PBEsol run on antipolar orthorhombic (Pbca) ZrO2 with Al on 12.5% of the cation sites and compensating vacancies on 3.12% of the O sites, clamped to the polar phase's (001) plane at -2% biaxial strain, in its own lowest orientation, one quasi-random Zr28Al4O62 cell (remark: not checked against measurements) finished: shortest edge length of the pseudo-cubic unit cell = 4.919 Å, intermediate pseudocubic lattice constant = 5.120 Å, longest pseudocubic axis = 5.190 Å
r2SCAN run on polar orthorhombic (Pca21) Hf0.5Zr0.5O2 with Y on 6.25% of the cation sites and Ta on 6.25% of the cation sites, epitaxially strained to the (001) plane of the polar phase at +2% biaxial strain, in its own lowest-energy orientation, single Hf14Zr14Y2Ta2O64 SQS (remark: not checked against measurements) finished: shortest edge length of the pseudo-cubic unit cell = 5.008 Å, intermediate pseudocubic lattice constant = 5.162 Å, longest pseudocubic axis = 5.378 Å
r2SCAN run on Hf0.75Zr0.25O2, tetragonal, S.G. P42/nmc, 3.12% of cation sites occupied by Ge, cell and ions relaxed to zero stress, single Hf23Zr8GeO64 SQS cell (remark: not checked against measurements) finished: shortest edge length of the pseudo-cubic unit cell = 5.062 Å, intermediate pseudocubic lattice constant = 5.062 Å, longest pseudocubic axis = 5.211 Å
LDA run on La-substituted Pbca Hf0.5Zr0.5O2 (antipolar orthorhombic), La/(all cations) = 12.5%, compensating O vacancy site fraction = 3.12%, epitaxially strained to the (001) plane of the polar phase at +2% biaxial strain, in its own lowest-energy orientation, single Hf14Zr14La4O62 SQS (remark: not checked against measurements) finished: shortest edge length of the pseudo-cubic unit cell = 4.967 Å, intermediate pseudocubic lattice constant = 5.169 Å, longest pseudocubic axis = 5.332 Å
r2SCAN+rVV10 run on baddeleyite-type (P21/c) ZrO2 with Sr substituting 3.12% of the cations, dopant-compensating vacancies on 1.56% of the O sites and additional uncompensated vacancies on 3.12% of the O sites, cell and ions relaxed to zero stress, single Zr31SrO61 SQS cell (remark: not checked against measurements) finished: shortest edge length of the pseudo-cubic unit cell = 5.126 Å, intermediate pseudocubic lattice constant = 5.243 Å, longest pseudocubic axis = 5.276 Å
PBEsol run on Pbcn-phase Hf0.5Zr0.5O2 with Ti substituting 12.5% of the cations, epitaxially strained to the (001) plane of the polar phase at 0% biaxial strain, in its own lowest-energy orientation, single Hf14Zr14Ti4O64 SQS (remark: not checked against measurements) finished: shortest edge length of the pseudo-cubic unit cell = 4.992 Å, intermediate pseudocubic lattice constant = 5.225 Å, longest pseudocubic axis = 5.563 Å
PBEsol run on Er-substituted Pbca Hf0.5Zr0.5O2 (antipolar orthorhombic), Er/(all cations) = 6.25%, compensating O vacancy site fraction = 1.56%, epitaxially strained to the (111) plane of the polar phase at 0% biaxial strain, in its own lowest-energy orientation, single Hf15Zr15Er2O63 SQS (remark: not checked against measurements) finished: shortest edge length of the pseudo-cubic unit cell = 5.027 Å, intermediate pseudocubic lattice constant = 5.088 Å, longest pseudocubic axis = 5.243 Å
LDA run on Ba/Nb co-doped orthorhombic Pbcn HfO2 with 6.25% Ba and 12.5% Nb on the cation sites, cell and ions relaxed to zero stress, single Hf26Nb4Ba2O64 SQS cell (remark: not checked against measurements) finished: shortest edge length of the pseudo-cubic unit cell = 4.918 Å, intermediate pseudocubic lattice constant = 5.160 Å, longest pseudocubic axis = 5.576 Å